Simulation summary

| Formula | Space group | Case | Method | Remark | Substitution energy E_sub [eV] |
|---|---|---|---|---|---|
| Li2AgSn | Fm-3m | substitutional lead impurity at the tin site (PbSn), 1 in 8 | DFT-LDA | - | 0.23 |
| Mg2GeSiN4 | P2_1 | substitutional aluminum impurity at the silicon site (AlSi), 1 in 4 | GGA-PBEsol | - | 2.32 |
| TaSiC2 | R3m | substitutional phosphorus impurity at the silicon site (PSi), 1 in 7 | GGA-PBEsol | doubtful: it includes the strain energy of another functional's geometry | 0.93 |
| InGaS3 | R32 | substitutional tin impurity at the indium site (SnIn), 1 in 6 | PW91 | doubtful: it includes the strain energy of another functional's geometry | 0.76 |
| GeSi2N4 | P2_1/m | substitutional selenium impurity at the nitrogen site (SeN) (site 3 of 4), 1 in 16 | MACE-MPA-0 (machine-learned potential) | - | 3.77 |
| rutile tin dioxide | P4_2/mnm | substitutional indium impurity at the tin site (InSn), under +3% of biaxial strain in the (001) plane, 1 in 8 | DFT-LDA | - | 2.39 |
| NaAlGe | P4/nmm | substitutional copper impurity at the germanium site (CuGe), 1 in 8 | PET-MAD-S 1.6 (machine-learned potential) | - | 1.09 |
| Hf3Ti2N5 | C2/m | substitutional oxygen impurity at the nitrogen site (ON) (site 1 of 3), 1 in 15 | SevenNet-0 (machine-learned potential) | - | -1.12 |
| tungsten phosphide | P-6m2 | substitutional oxygen impurity at the phosphorus site (OP), 1 in 18 | r2SCAN meta-GGA | doubtful: it includes the strain energy of another functional's geometry | 0.41 |
| Ti2N2ClBr | R3m | substitutional sulfur impurity at the chlorine site (SCl), 1 in 4 | DFT-LDA | doubtful: it includes the strain energy of another functional's geometry | 2.30 |
| CuPt-ordered GaAlAs2 | - | substitutional tellurium impurity at the arsenic site (TeAs) (next to 1 Al and 3 Ga), 1 in 14 | PET-OMat-S (machine-learned potential) | - | 0.40 |
| Ge7Si | P3m1 | substitutional bismuth impurity at the silicon site (BiSi), 1 in 4 | r2SCAN meta-GGA | doubtful | 1.22 |
| Ag6AlSn | Pmm2 | substitutional cadmium impurity at the silver site (CdAg) (site 4 of 4), 1 in 24 | GGA-PBEsol | doubtful: it includes the strain energy of another functional's geometry | 0.05 |
| β-indium monoselenide | - | substitutional germanium impurity at the indium site (GeIn), 1 in 16 | PBE+D3(BJ) | - | 1.24 |
| Sc3InN4 | Cmmm | substitutional aluminum impurity at the indium site (AlIn), 1 in 4 | PET-MAD-S 1.6 (machine-learned potential) | - | -2.44 |
| CsRbCl2 | P4/mmm | substitutional sulfur impurity at the chlorine site (SCl), 1 in 16 | MACE-MPA-0 (machine-learned potential) | - | 3.03 |
| HfMoAs4 | Cm | Sb substituting for As (next to 3 As, 2 Hf and 3 Mo), 1 in 24 | r2SCAN meta-GGA | - | 0.54 |
| cubic gallium nitride | - | substitutional silicon impurity at the gallium site (SiGa), 1 in 16 | SCAN | doubtful: it includes the strain energy of another functional's geometry | 0.09 |
| HfZrN2 | P-1 | substitutional chlorine impurity at the nitrogen site (ClN) (next to 4 Hf and 2 Zr), 1 in 16 | GGA-PBE | doubtful | 4.33 |
| Ag2GaAlSe4 | I-4 | substitutional cadmium impurity at the gallium site (CdGa), 1 in 4 | GGA-PBEsol | - | 1.02 |
| W2SSe3 | P3m1 | substitutional phosphorus impurity at the sulfur site (PS), 1 in 4 | PET-MAD-S 1.6+D3(BJ) (machine-learned potential) | - | 1.45 |
| Mg3S2Se | C2/m | substitutional arsenic impurity at the sulfur site (AsS), under +2% of biaxial strain in the (11-20) plane ({110} on the underlying cubic axes), 1 in 8 | MACE-MPA-0 (machine-learned potential) | - | 2.15 |
| bct Sn | I4/mmm | In substituting for Sn, 1 in 32 | r2SCAN meta-GGA | doubtful: it includes the strain energy of another functional's geometry | 0.00 |
| tungsten sulfoselenide | P-6m2 | substitutional phosphorus impurity at the sulfur site (PS) (site 2 of 2), 1 in 12 | DFT-LDA | doubtful: it includes the strain energy of another functional's geometry | 1.81 |